Calculated properties

- GeO$_9$Si$_3$Sn in C2: GGA-PBEsol G$_H$ 59.17 GPa, VRH Young's modulus 150.7 GPa, Γ-point frequency of the computational cell's topmost phonon branch 1069 cm⁻¹, ΔH$_{mix}$ relative to SnGe$_4$O$_9$ (C2) and SnSi$_4$O$_9$ (C2) -17.77 meV/atom, Voigt-Reuss-Hill Poisson ratio ν$_{VRH}$ 0.274, longitudinal sound speed in the polycrystalline material 6.666 km/s
- Al$_3$As$_2$BP$_2$ in Pmm2: PET-OMat-S (machine-learned potential) G$_H$ 50.02 GPa, VRH Young's modulus 125.5 GPa, Voigt-Reuss-Hill Poisson ratio ν$_{VRH}$ 0.255, Vickers hardness predicted by an empirical model 7.553 GPa, longitudinal sound speed in the polycrystalline material 6.884 km/s, transverse acoustic velocity v$_T$ in polycrystalline form 3.950 km/s